{"compound": "TlCdAg2", "space_group": "Pmm2", "method": "DFT (PBE)", "formation energy from the elements [eV per atom]": 0.1}
{"compound": "BiP6", "space_group": "C2/m", "method": "DFT (PBEsol)", "mean density of states in a window of roughly ±0.2 eV centred on EF [states/eV per atom]": 0.405}
{"compound": "TaBiPb2O6", "space_group": "Pmm2", "method": "rVV10", "formation energy from the elements [eV per atom]": -1.9}
{"compound": "NbTaNa2O6", "space_group": "R3", "system": "(0001) in-plane biaxial strain of -1%", "method": "DFT (PBEsol)", "average volume per atom [A^3/atom]": 12}
{"compound": "LiNaGe2", "space_group": "Imm2", "method": "DFT (PBE)", "mean density of states in a window of roughly ±0.2 eV centred on EF [states/eV per atom]": 0.105}
{"compound": "Cr6ZnGeC2", "space_group": "P4/mmm", "method": "MACE-MPA-0 (machine-learned potential)", "bulk modulus K [GPa]": 180}
{"compound": "AlGaAsSb", "space_group": "R3m", "system": "(0001) in-plane biaxial strain of +2%", "method": "DFT (PBE)", "elastic strain energy [meV per atom]": 7.176, "average in-plane stress (tensile positive) [GPa]": 2.121}
{"compound": "Si3As4", "space_group": "P31c", "system": "-3.6% biaxial strain in (0001), no Poisson relaxation", "method": "PET-MAD-S 1.6+D3(BJ) (machine-learned potential)", "remark": "without LO-TO splitting", "highest optical phonon frequency at Γ [1/cm]": 461}